Calculated properties

At the transition-state theory with Eckart tunneling on PW6B95-D3(BJ)//ωB97X-D3(BJ) level, the gas-phase reaction HfCp2Cl2 + HOSiH2OSiH2OH → Hf(OSiH2OSiH2OH)Cp2Cl + HCl (second reactant: a molecular model of a pair of neighbouring silanols; surface modeled: silica) (remark: not checked against measurements; a proton relay through the neighboring OH wasn't searched, and can be far lower; a lower saddle may exist; overstated, as the saddle lies below the reactants) shows a log10 of the high-pressure-limit rate constant (cm³ molecule⁻¹ s⁻¹) at 100 °C of -15.8, a log10 of the high-pressure-limit rate constant (cm³ molecule⁻¹ s⁻¹) at 200 °C of -16.2, a log10 of the high-pressure-limit rate constant (cm³ molecule⁻¹ s⁻¹) at 300 °C of -16.4 and a log10 of the high-pressure-limit rate constant (cm³ molecule⁻¹ s⁻¹) at 400 °C of -16.6. At the transition-state theory with Eckart tunneling on PBE0-D3(BJ)//ωB97X-D3(BJ) level, the gas-phase protolysis BCl3 + HI → BCl2I + HCl (remark: the same calculation in ωB97M-V missed its lab check on rates) shows a log10 of the high-pressure-limit rate constant (cm³ molecule⁻¹ s⁻¹) at 100 °C of -24.8, a log10 of the high-pressure-limit rate constant (cm³ molecule⁻¹ s⁻¹) at 200 °C of -22.2, a log10 of the high-pressure-limit rate constant (cm³ molecule⁻¹ s⁻¹) at 300 °C of -20.5 and a log10 of the high-pressure-limit rate constant (cm³ molecule⁻¹ s⁻¹) at 400 °C of -19.2.